rutile GeO2 in P42/mnm, In on Ge's site / HSE06 (remark: not checked against measurements) / emission linewidth at 300 K for electron capture by the 0 charge state 0.71 eV